DFT results

hafnium diantimonide [P4/nmm] / revTPSS (remark: doubtful: it includes the strain energy of another functional's geometry) / ΔHf: -0.44 eV/atom
WPtAg [P4/nmm], -2.4% biaxial strain in the (001) plane / DFT-r2SCAN / lowest ω_opt(Γ) (< 0 if imaginary): 43.73 1/cm
CaPdAgGa [R3m], at the lattice parameters of CaPdCuGa / DFT-PBEsol / intrinsic resistivity at 300 K: 26.8 μΩ·cm
Fr₃At₂IBr₃Cl₃ [Cm] / DFT-HSE06 / calculated smallest valence-to-conduction band gap at the same k-point: 2.964 eV
YPdZn₂Al [Imm2] / HSEsol / DOS within ~0.2 eV of EF: 0.434 states/eV per atom / G_VRH: 29.05 GPa / VRH-averaged elastic modulus E: 79.06 GPa / isotropic Poisson ratio (VRH): 0.361 / polycrystalline longitudinal elastic wave velocity vl: 4.518 km/s / transverse elastic wave velocity in the polycrystal: 2.108 km/s
dimanganese nitride [Pnnm] / DFT-PBEsol (remark: without LO-TO splitting) / ω_max(Γ): 580 1/cm
ordered In₀.₅Al₀.₅N [P3m1], at 4 GPa / PBEsol+D3 / V/N: 12.5 Å³ per atom
CsCuC₂ [P4₂/mmc], +1.5% uniaxial deformation along [110] / DFT-HSE06 / calculated band gap Eg: 2.86 eV
Ta₃Cr [Pm3̄n], at the lattice parameters of Mo₃Cr / DFT-PBEsol (remark: doubtful: two programs disagree under PBEsol) / largest atomic spin magnetic moment: 0.061 μB
V₄Au₃ [P6/mmm] / HISS / calculated band gap Eg: 0.00 eV
ordered In₀.₄Al₀.₆P [I4̄m2], at 3 GPa / HISS / calculated band gap Eg: 2.29 eV
AuCuGa₂O₄ [P6̄m2] / MACE-MPA-0 (machine-learned potential) / G_VRH: 45.69 GPa / VRH-averaged elastic modulus E: 122.4 GPa / single-crystal elastic constant C11: 182.4 GPa / single-crystal elastic constant C12: 72.92 GPa / single-crystal elastic constant C13: 85.42 GPa / single-crystal elastic constant C33: 337.4 GPa
Ruddlesden-Popper Ba₂ZrO₄ [I4/mmm], under biaxial strain of -4.5% in the (001) plane, other dimensions fixed / GW (G0W0@r2SCAN) / calculated band gap Eg: 4.70 eV
Al2AsBi [I-42d] / DFT-HSE06 (remark: doubtful: it includes the strain energy of another functional's geometry) / ΔHf: -0.30 eV/atom
Hg₇Se₆Te [R3m], at 1 GPa / DFT-PBEsol / V/N: 29.1 Å³ per atom
Y₃ScPt₄ [P4/mmm] / vdW-DF3-opt2 / V/N: 20.0 Å³ per atom
GeZrSnO₆ [Cm] / SevenNet-0+D3(BJ) (machine-learned potential) / Debye temperature from elastic constants: 425.3 K
Ag2AuTeSe3Br [Cm] / DFT-HSE06 / V/N: 28.7 Å³ per atom
GaAlB2N4 [R3m] / DFT-r2SCAN / calculated smallest valence-to-conduction band gap at the same k-point: 4.070 eV
ordered In₀.₅Al₀.₂₅Ga₀.₂₅P₀.₇₅As₀.₂₅ [Cm], (010) in-plane biaxial strain of -1% / DFT-PBEsol (remark: doubtful) / εs: 13.3
InN [F-43m], +2% uniaxial strain along [110], other dimensions held / HSEsol / calculated band gap Eg: 0.30 eV [lab value: unstrained InN (zincblende, F-43m): band gap = 0.61 eV (direct)]
TeSe₂ [R3̄m], (0001) in-plane biaxial strain of +3% / rev-vdW-DF2 / energy difference ΔE with respect to the unstrained lattice: 11.81 meV/atom / ⟨σ∥⟩ (tension positive): 2.165 GPa
SnSiSe₃ [P2₁/c] / r2SCAN+rVV10 / V/N: 27.6 Å³ per atom
La₂AuGe [Amm2] / DFT-HSE06 / ΔHf: -0.89 eV/atom